{"compound": "B5As2Sb3", "space_group": "Imm2", "method": "PET-OMat-S (machine-learned potential)", "mean atomic volume [Å3/atom]": 16.6}
{"compound": "Mg2Cu6C", "space_group": "Fm-3m", "method": "SCAN+rVV10", "remark": "doubtful", "DOS near EF (about ±0.2 eV) [states/eV per atom]": 0.312}
{"compound": "Fe3Al", "space_group": "Fm-3m", "system": "+2.4% biaxial strain in the (111) plane", "method": "PBEsol", "DOS near EF (about ±0.2 eV) [states/eV per atom]": 0.912, "average electron speed at the Fermi level [10⁵ m/s]": 2.403, "electron spin polarization in an energy window around EF [%]": -46.63, "max. atomic spin moment ms [μ_B]": 2.409, "E_strain [meV atom⁻¹]": 16.91, "avg. in-plane stress (+ = tension) [GPa]": 9.761, "experiment": "unstrained Fe3Al (ordered bcc, Fm-3m): ordered moment = 2.14 μB (for Fe, Fe site with eight Fe neighbours)"}
{"compound": "Cu2CdSiS2Se2", "space_group": "Fmm2", "system": "at 1 gigapascals", "method": "HSE06", "softest optical mode frequency at q = 0 (negative if unstable) [cm⁻¹]": 53.23}
{"compound": "Pd7Au", "space_group": "C2/m", "method": "EAM (force field)", "GH [GPa]": 43.99, "Hill-averaged Young's modulus [GPa]": 122.3, "maximum zone-centre phonon frequency ω_max of the modelled cell [cm⁻¹]": 203.2, "mixing energy relative to Pd and Au in the P63/mmc structure [meV atom⁻¹]": -10.54, "Poisson's ratio νH in the Hill approximation": 0.390, "isotropic aggregate VP [km/s]": 4.335}
{"compound": "GaAl6P7", "space_group": "R3m", "system": "constrained to the GaAl6As7 lattice", "method": "HSE06", "calculated bandgap [eV]": 2.42}
{"compound": "VWCu2", "space_group": "Cmmm", "method": "optB86b-vdW", "mean atomic volume [Å3/atom]": 13.1}
{"compound": "Ta2Pd", "space_group": "I4/mmm", "method": "N12", "mean atomic volume [Å3/atom]": 16.6}
{"compound": "In4Ga2AlAsSb6", "space_group": "Cm", "method": "HISS", "mean atomic volume [Å3/atom]": 30.8}
{"compound": "HfTiSnO6", "space_group": "P312", "method": "PBEsol", "calculated bandgap [eV]": 2.05}
{"compound": "TaNbWC2", "space_group": "P2/m", "method": "PET-MAD-S 1.6 (machine-learned potential)", "bulk modulus [GPa]": 264}
{"compound": "Rb2NaInI4", "space_group": "P2/m", "system": "(100) in-plane biaxial strain of +1.5%", "method": "HSE06", "calculated lowest direct bandgap [eV]": 3.607}
{"compound": "K3GaP2O8", "space_group": "C2/m", "method": "r2SCAN", "mean atomic volume [Å3/atom]": 13.1}
{"compound": "manganese aluminum (MnAl)", "space_group": "Pm-3m", "system": "(110) in-plane biaxial strain of +0.8%", "method": "MACE-MPA-0 (machine-learned potential)", "mean atomic volume [Å3/atom]": 13.3}
{"compound": "Cu2AlBS4", "space_group": "I-4", "method": "HSE06", "calculated lowest direct bandgap [eV]": 3.024}
{"compound": "AsSeBr", "space_group": "P3m1", "method": "r²SCAN+D3(BJ)", "calculated bandgap [eV]": 1.25}
{"compound": "Sc2B2O4SeS", "space_group": "Cm", "method": "DD-PBE0+SOC", "calculated lowest direct bandgap [eV]": 3.525}
{"compound": "Au2SnIn", "space_group": "Fm-3m", "method": "LDA", "calculated bandgap [eV]": 0.00}
{"compound": "ordered Hf0.5Zr0.5S2", "space_group": "P-3m1", "system": "(0001) in-plane biaxial strain of +0.75%", "method": "B3PW91", "calculated bandgap [eV]": 2.10}
{"compound": "WRu3Al2", "space_group": "P4/mmm", "method": "r2SCAN", "softest optical mode frequency at q = 0 (negative if unstable) [cm⁻¹]": 108.6}
{"compound": "CuPdAs", "space_group": "P4/nmm", "method": "PET-MAD-S 1.6 (machine-learned potential)", "softest optical mode frequency at q = 0 (negative if unstable) [cm⁻¹]": 61.23}
{"compound": "Cs3Li3As2", "space_group": "R-3m", "method": "MACE-MPA-0 (machine-learned potential)", "GH [GPa]": 6.57, "Hill-averaged Young's modulus [GPa]": 17.20, "elastic tensor component C11 [GPa]": 23.23, "elastic tensor component C12 [GPa]": 7.99, "elastic tensor component C13 [GPa]": 11.93, "elastic tensor component C33 [GPa]": 26.20}
{"compound": "lead metatantalate (PbTa2O6)", "space_group": "P4/mmm", "system": "+2.25% uniaxial deformation along [001]", "method": "PBEsol", "mean atomic volume [Å3/atom]": 13.9}
{"compound": "wurtzite zinc telluride", "system": "(11-20) in-plane biaxial strain of +3%", "method": "PBEsol", "E_strain [meV atom⁻¹]": 14.57, "avg. in-plane stress (+ = tension) [GPa]": 2.724}
{"compound": "GeBi4Te7", "space_group": "P-3m1", "method": "r²SCAN+rVV10", "mean atomic volume [Å3/atom]": 33.5}
{"compound": "CsTaOBr3Cl", "space_group": "P1", "method": "HSE06", "calculated bandgap [eV]": 3.48}
{"compound": "CoAl3", "space_group": "Cmcm", "method": "SevenNet-0 (machine-learned potential)", "bulk modulus [GPa]": 118}
{"compound": "Nb4ZnAlC2", "space_group": "P-6m2", "method": "PBEsol", "softest optical mode frequency at q = 0 (negative if unstable) [cm⁻¹]": 71.67}
{"compound": "ordered Mg0.25Cd0.75S", "space_group": "R3m", "method": "r2SCAN", "a [Å]": 4.119, "c-axis lattice parameter [Å]": 40.35, "calculated density [g/cc]": 4.116, "⟨dNN⟩ [Å]": 2.508}
{"compound": "Be4SO3", "space_group": "Amm2", "system": "-1% biaxial strain in the (001) plane", "method": "HISS", "calculated bandgap [eV]": 4.86}
{"compound": "CsCl-type iron monosilicide", "method": "PBEsol", "mean atomic volume [Å3/atom]": 10.2}
{"compound": "Pt3Sn2S2", "space_group": "R-3m", "method": "HSE06", "mean atomic volume [Å3/atom]": 20.4}